According to PET-OMAD-S (machine-learned potential), Y3SnC in Pm-3m has a bulk modulus B0 of 85 GPa.

At the PET-OMAD-S (machine-learned potential) level, MgScCu2 in Fm-3m shows a bulk modulus B0 of 83 GPa.

According to GGA-PBEsol, trigonal In3AlP2Sb2 in P3m1 has a bulk modulus B0 of 53 GPa.

According to PET-MAD-S 1.6+D3(BJ) (machine-learned potential), monoclinic Cs2RbTlF4 in P2/m has a bulk modulus B0 of 30 GPa.

At the HSE level, tetragonal Mg2Sc2Pd in I4/mmm shows a bulk modulus B0 of 59 GPa.

At the GGA-PBEsol level, KPdO6Br in P312 shows a bulk modulus B0 of 60 GPa.

According to MACE-MPA-0 (machine-learned potential), ScIn2AlN4 in R3m has a bulk modulus B0 of 190 GPa.

According to EAM (force field), orthorhombic TiPd5 in Cmmm has a bulk modulus B0 of 156 GPa.

At the PET-OMat-S+D3(BJ) (machine-learned potential) level, SrPdCl4 in I4/mcm shows a bulk modulus B0 of 39 GPa.

According to GGA-PBEsol, monoclinic IrRhPt4Al4 in C2/m has a bulk modulus B0 of 196 GPa.

According to GGA-PBEsol, orthorhombic Y2InGaN4 in Amm2 has a bulk modulus B0 of 128 GPa.

At the WC level, cubic TiAuIn in F-43m shows a bulk modulus B0 of 117 GPa.

According to GGA-PBEsol, rhombohedral Ba2AsCl in R-3m has a bulk modulus B0 of 28 GPa.

At the HSE level, tetragonal Au2CuAgIn8 in I4/mmm shows a bulk modulus B0 of 62 GPa.

At the GGA-PBEsol level, tetragonal Ta2AuAl in I4/mmm shows a bulk modulus B0 of 192 GPa.

According to SevenNet-l3i5 (machine-learned potential), orthorhombic Sn2SiGe2 in Imm2 has a bulk modulus B0 of 60 GPa.

At the PET-MAD-S 1.6 (machine-learned potential) level, trigonal LaMgAg2In2 in P-3m1 shows a bulk modulus B0 of 65 GPa.

According to SevenNet-l3i5 (machine-learned potential), rhombohedral LaScO2 in R-3m has a bulk modulus B0 of 111 GPa.

At the rVV10 level, monoclinic GaSBr in C2/m shows a bulk modulus B0 of 20 GPa.

According to PET-OMat-S (machine-learned potential), tetragonal Ti4NiPd in P4/mmm has a bulk modulus B0 of 135 GPa.

According to PET-OMat-S (machine-learned potential), MnSnN2 in I-42d (remark: not the ground state) has a bulk modulus B0 of 125 GPa.

At the PET-OMat-S (machine-learned potential) level, tetragonal BeHg3S4 in I-42m shows a bulk modulus B0 of 58 GPa.

At the PET-MAD-S 1.6 (machine-learned potential) level, orthorhombic Ba2Cd3AuGe4 in C222 shows a bulk modulus B0 of 55 GPa.

According to GGA-PBEsol, Cu3TaSe2Te2 in Cmm2 has a bulk modulus B0 of 38 GPa.